Simulation summary

Compound	Symmetry	Case	Theory	Energy measured from that of the Pm ordering with an unlike-pair fraction of 36% [meV atom⁻¹]
Ga8Te5Se3	Pm, No. 6	ordered, space group Pm, 53% unlike pairs	rev-vdW-DF2	-5.636